## MnAl3, (100) film, about 9 Å thick
DFT (PBEsol) results
lattice constant a: 6.198 Å
lattice constant b: 6.612 Å
mean distance to the nearest neighbour: 2.390 Å
height between the outermost atoms: 7.802 Å